- Si3N4 on polar-face Al0.25Ga0.75N, N atom (bonded to 4 Ga at 1.93 to 1.97 Å; 2.3 Å from the defect's centre; 3.8 Å into the Al0.25Ga0.75N from the interface at the metal face (0001) of Al0.25Ga0.75N) at interstitial H (charge -1; 5.1 Å into the Al0.25Ga0.75N from the interface at the metal face (0001) of Al0.25Ga0.75N) in a stack: DFT-HSE06 (remark: one small model of the interface) ground-state intrinsic atomic orbital charge q_IAO of N -0.85 e
- elementary step SiCl3* + * → SiCl2* + Cl* on Rh(100): r2SCAN+rVV10//rev-vdW-DF2 (remark: not checked against measurements) reaction energy with each species adsorbed separately -1.08 eV
- amorphous 3:1:1 indium-gallium-zinc oxide, In atom (with a share of the trapped electrons; neighbours O at 2.14, 2.15, 2.16 and 2.25 Å; nearest metal Zn at 2.55 Å; 2.93 Å from the defect) at interstitial H (charge -1; as a hydroxyl; nearest metals Ga at 2.5 Å, In at 2.7 Å, Ga at 2.7 Å, In at 2.9 Å and Ga at 3.1 Å): DFT-r2SCAN (remark: a learned potential made the glass; it may ionize in a larger cell; metals trap two of the electrons, and in HSE06 such forms are almost never as stable as charge +1; includes a lasting rearrangement of the glass) defect-induced increase in the s-electron population of the atom's sphere 0.13
- amorphous 3:2:1 indium-gallium-zinc oxide, O atom (bonded to 2 In and 1 Ga at 1.84 to 2.11 Å), pristine, quenched model 6: r2SCAN with semicore states (remark: such values missed their lab check; a learned potential made the glass) nuclear quadrupole coupling constant C_Q of ¹⁷O 5.97 MHz
- free-standing 1T-SnSe2 monolayer with Sb at the Se site: DFT-HSE06 (remark: a charge is only barely stable) favored charge state with the Fermi energy at the gap centre 1 e, q_max (stable charge states) 1 e, q_min (stable charge states) -1 e
- near-interface O vacancy with incorporated F in the HfO2/Si(001) stack, a-HfO2 region, 1.1 Å from interface 1 (top face of Si(001) facing HfO2): DFT-r2SCAN (remark: one site in one model; one charge is only metastable; includes a wider rearrangement of the stack; the same calculation in HSE06 missed its lab check) +1/0 CTL with respect to the VBM of Si 1.46 eV, 0/-1 CTL with respect to the VBM of Si -0.01 eV
- interstitial O defect in the near-interface region of an amorphous SiO2/monolayer MoS2 stack, 0.2 Å into the monolayer MoS2 from interface 1, bonded to 1 S at charge 0, bonded to 1 S at charge -2, Fermi level at the VBM of monolayer MoS2, against O2 molecules: HSE06+D3(BJ) (remark: one site in one model; a charge may be bound only by the small cell; not checked against measurements) defect formation energy in charge state -1 1.47 eV
- solid C24H43O5Sb (SMILES CC[O][Sb]12([O]C(C(C)(C)C)=CC(C(C)(C)C)=[O+]1)[O]C(C(C)(C)C)=C[C-](C(C)(C)C)[O]2), type: molecular crystal, space group: C2/c, Z (primitive): 4, model: ordered (actual crystal disordered): r2SCAN+rVV10//rev-vdW-DF2 (remark: the same calculation in rev-vdW-DF2 missed its lab check on differences between like compounds) vibrationless sublimation energy Δ_subE at 0 K 149.1 kJ/mol, enthalpy of sublimation at 298 K, estimated as the static sublimation energy minus 2RT 144.2 kJ/mol
- ScAl7N8 (Cm), Sr on the Sc site, ordered structure, atoms exchanged with the bulk elements: rev-vdW-DF2 with HSE06 band edges (remark: not converged with the cell's size; not checked against measurements) defect formation energy E^f for a mid-gap Fermi level 4.97 eV, preferred defect charge q with the electron chemical potential at mid-gap -1 e
- monoclinic HfO2 (P21/c), Lu on Hf's site next to a vacancy of O, charge -1, on the O site with 4 Hf at 2.14 to 2.25 Å: DFT-r2SCAN (remark: such values missed their lab check, which had only other elements; the frozen core may make Hf's shifts 10 to 20% too large) ΔEB(Hf 4f) w.r.t. perfect bulk (initial-state approx., 1 atom, 2.6 Å from defect center) -0.51 eV, ΔEB(Hf 4f) w.r.t. perfect bulk (initial-state approx., 1 atom, 2.8 Å from defect center) -0.54 eV, ΔEB(Hf 4f) w.r.t. perfect bulk (initial-state approx., 1 atom, 3.0 Å from defect center) -0.31 eV
- Si52N56H16 model of Si-rich a-SiN:H with 13% hydrogen content, reaction Si-Si + HCl → Si-Cl + H-Si of one molecule with one Si-Si bond, one selected 2.43 Å bond with a low TS, the attacked Si bonded to 3 N and 1 Si, the leaving Si bonded to 1 H, 2 N and 1 Si at 106°, 110° and 117° to the bond: rev-vdW-DF2 on r2SCAN+rVV10 geometries (remark: the same calculation in r2SCAN+rVV10 missed its lab check on reaction energies; the glass is a bond-switching model; other bonds change too; the attacked bond doesn't fully break) reaction energy relative to the gas-phase molecule and the pristine glass (negative = exothermic) 0.46 eV
- aqueous cleavage of the Si-H bond of Si-H on the dimer of a nine-atom cage cut from Si(100) and capped with H (a cluster model of silicon) by F⁻ with NH4⁺, associative mechanism, 3 additional explicit waters, preformed etchant complex at 1 mol/L: ωB97M-V/SMD//B3LYP-D4 (remark: this method missed its lab check; the change with temperature is unreliable) ΔG‡(80 °C, largest rise from reactants or any earlier minimum) 130.7 kJ/mol, log10 of the per-bond transition state theory rate in s⁻¹ at 80 °C with 1 M preformed etchant complex -6.5
- C (Fd-3m), substitutional Se impurity, spin magnetic moments of 0 and 1 μB in charge states +2 and +1, respectively: DFT-HSE06 (remark: such values missed their lab check) photoluminescence linewidth at 0 K for recombination of a valence-band hole with the defect in charge state +1 0.40 eV
- formation of Nb((CH3)3CNH)(N(CH3)2)3(CH3O) from Nb((CH3)3CN)(N(CH3)2)3 and CH3OH in the gas phase: ωB97X-D3(BJ) Hirshfeld charge of the niobium atom in the product 0.87 e
- m-ZrO2, Ga on the Zr site, charge 0, spin 1/2, about C1 symmetry, nucleus: O with 1 Ga at 2.03 Å and 2 Zr at 2.03 to 2.05 Å, 2.71 Å from the atom with the most spin: DD-PBE0 on HSE06 geometries (remark: a lower, rearranged state exists) Fermi contact hyperfine coupling a_iso of ¹⁷O -2.37 MHz, ¹⁷O anisotropic HFCC A_aniso (A∥ = A_iso + 2A_aniso) -4.22 MHz, CQ(¹⁷O) -0.95 MHz, site spin magnetisation (Voronoi-cell integration) 0.022 electrons
- hydroxylated (001) surface of anatase TiO2 with 4.7 terminal OH groups per nm², O atom (bonded to H and C; accepting an H bond from O, donating 2 H bonds to O) of intact adsorbed acetylacetone (enol), coverage 0.78 × 10¹⁴ cm⁻²: HSE06 ΔSCF on r2SCAN+rVV10 geometries (remark: not checked against measurements; the real surface's full reconstruction is left out) ΔEB O 1s vs. gas-phase Hacac O bonded to H and C 0.40 eV